Within r²SCAN, Sn4PdRh2 (space group R-3m) is found to have a Bader volume averaged over Rh sites of 20.2 Å3, a Bader volume averaged over Pd sites of 20.1 Å3 and a Bader volume averaged over Sn sites of 20.5 Å3.
Within r²SCAN, Sn4Zr6Y (space group R-3m) is found to have a Bader volume averaged over Y sites of 17.8 Å3, a Bader volume averaged over Zr sites of 18.8 Å3 and a Bader volume averaged over Sn sites of 32.1 Å3.
Sr7Sb3N2 (space group I4/mmm) was studied in r2SCAN+rVV10, where its Bader volume averaged over Sr sites equals 20.4 Å3, its Bader volume averaged over Sb sites equals 57.2 Å3 and its Bader volume averaged over N sites equals 19.9 Å3.
V2RbAsO8 (space group P-3) was studied in r²SCAN, where its Bader volume averaged over Rb sites equals 25.8 Å3, its Bader volume averaged over V sites equals 7.7 Å3, its Bader volume averaged over As sites equals 5.6 Å3 and its Bader volume averaged over O sites equals 16.1 Å3.
Within r2SCAN+rVV10, C6H11BrO2 (space group P21/c) is found to have a Bader volume averaged over C sites of 7.9 Å3, a Bader volume averaged over H sites of 6.1 Å3, a Bader volume averaged over O sites of 17.0 Å3 and a Bader volume averaged over Br sites of 33.4 Å3.
CuMgAs2O7 (space group P21/c) was studied in r2SCAN+U, where its Bader volume averaged over Cu sites equals 10.3 Å3, its Bader volume averaged over Mg sites equals 4.9 Å3, its Bader volume averaged over As sites equals 7.4 Å3 and its Bader volume averaged over O sites equals 14.5 Å3.
Sr2CaBi2 (space group Ibam) was studied in r2SCAN+rVV10, where its Bader volume averaged over Sr sites equals 24.1 Å3, its Bader volume averaged over Ca sites equals 16.9 Å3 and its Bader volume averaged over Bi sites equals 66.1 Å3.
Al2Pd9Hf (space group P4/mmm) was studied in r²SCAN, where its Bader volume averaged over Hf sites equals 12.2 Å3, its Bader volume averaged over Pd sites equals 16.9 Å3 and its Bader volume averaged over Al sites equals 7.7 Å3.
Within r²SCAN, ZnPd4Ca2Sb3 (space group P-4m2) is found to have a Bader volume averaged over Ca sites of 14.9 Å3, a Bader volume averaged over Pd sites of 22.6 Å3, a Bader volume averaged over Zn sites of 16.2 Å3 and a Bader volume averaged over Sb sites of 25.9 Å3.
Within r2SCAN+rVV10, BaCeCuSe3 (space group Cmcm) is found to have a Bader volume averaged over Ba sites of 27.1 Å3, a Bader volume averaged over Ce sites of 20.5 Å3, a Bader volume averaged over Cu sites of 15.2 Å3 and a Bader volume averaged over Se sites of 33.2 Å3.
Within r²SCAN, dolomite-type MgSnB2O6 is found to have a Bader volume averaged over Mg sites of 4.8 Å3, a Bader volume averaged over Sn sites of 9.7 Å3, a Bader volume averaged over B sites of 1.5 Å3 and a Bader volume averaged over O sites of 13.1 Å3.
Zr2Rh3In2 (space group R-3m) was studied in r²SCAN, where its Bader volume averaged over Zr sites equals 13.7 Å3, its Bader volume averaged over Rh sites equals 21.0 Å3 and its Bader volume averaged over In sites equals 20.7 Å3.
HfPt6Cu5 (space group Cmmm) was studied in r²SCAN, where its Bader volume averaged over Hf sites equals 11.2 Å3, its Bader volume averaged over Pt sites equals 17.7 Å3 and its Bader volume averaged over Cu sites equals 10.5 Å3.
SnGa4In2 (space group Cmmm) was studied in r²SCAN, where its Bader volume averaged over In sites equals 25.6 Å3, its Bader volume averaged over Ga sites equals 19.5 Å3 and its Bader volume averaged over Sn sites equals 24.6 Å3.
Within r2SCAN+U, NiV3(PO4)6 (space group P1) is found to have a Bader volume averaged over Ni sites of 7.4 Å3, a Bader volume averaged over V sites of 6.1 Å3, a Bader volume averaged over P sites of 2.8 Å3 and a Bader volume averaged over O sites of 15.2 Å3.
Zn3Rh2Y (space group Cmcm) was studied in r²SCAN, where its Bader volume averaged over Y sites equals 15.9 Å3, its Bader volume averaged over Rh sites equals 20.4 Å3 and its Bader volume averaged over Zn sites equals 14.9 Å3.
Ag3YCl6 (space group R-3) was studied in r2SCAN+rVV10, where its Bader volume averaged over Ag sites equals 19.7 Å3, its Bader volume averaged over Y sites equals 13.8 Å3 and its Bader volume averaged over Cl sites equals 28.7 Å3.
Within r²SCAN, NiScSb2 (space group P4/nmm) is found to have a Bader volume averaged over Sc sites of 12.1 Å3, a Bader volume averaged over Ni sites of 14.4 Å3 and a Bader volume averaged over Sb sites of 27.4 Å3.
RhNb2Te6 (space group C2/m) was studied in r2SCAN+rVV10, where its Bader volume averaged over Rh sites equals 17.3 Å3, its Bader volume averaged over Nb sites equals 15.7 Å3 and its Bader volume averaged over Te sites equals 31.6 Å3.
Within r²SCAN, AlCoNd3S7 (space group P63) is found to have a Bader volume averaged over Nd sites of 18.7 Å3, a Bader volume averaged over Co sites of 10.8 Å3, a Bader volume averaged over Al sites of 4.9 Å3 and a Bader volume averaged over S sites of 27.3 Å3.
Ta5Ru6Ga (space group Immm) was studied in r²SCAN, where its Bader volume averaged over Ta sites equals 13.3 Å3, its Bader volume averaged over Ru sites equals 17.6 Å3 and its Bader volume averaged over Ga sites equals 11.8 Å3.
Within r²SCAN, NiMnScGe2 (space group I-4m2) is found to have a Bader volume averaged over Sc sites of 11.9 Å3, a Bader volume averaged over Mn sites of 12.4 Å3, a Bader volume averaged over Ni sites of 14.4 Å3 and a Bader volume averaged over Ge sites of 20.1 Å3.
Within r²SCAN, BiPdCa (space group Pnma) is found to have a Bader volume averaged over Ca sites of 14.6 Å3, a Bader volume averaged over Pd sites of 25.7 Å3 and a Bader volume averaged over Bi sites of 32.2 Å3.
Within r2SCAN+U, CrMn2Pb2O9 (space group P-1) is found to have a Bader volume averaged over Pb sites of 20.8 Å3, a Bader volume averaged over Mn sites of 6.8 Å3, a Bader volume averaged over Cr sites of 7.1 Å3 and a Bader volume averaged over O sites of 13.5 Å3.